First-principles data

With harmonic transition-state theory on rev-vdW-DF2, we obtain for the reaction Al(C2H5)3F* → Al(C2H5)3* + F* on Al/Ru-terminated RuAl(110) (remark: this method missed its lab check on barriers) a log₁₀(k_−1/s⁻¹), reverse step, per site with θ = 1 for each reacting adsorbate, T = 300 °C of 11.6.